Computed values

When a Si atom (bonded to 2 O at 1.61 to 1.62 Å and 2 Si at 2.42 to 2.45 Å; 0.6 Å from the defect's centre; 1.3 Å into the Si from the interface) at a regular Si-Si bond with added Cl (charge -1; 1.1 Å into the Si from the interface) in a stack of SiO₂-covered Si(001) (model #2) is calculated with HSE06 hybrid DFT (remark: one small model of the interface; the passivant doesn't stay bonded at the defect), the silicon partial atomic charge (IAO scheme, ground state) is 1.04 e.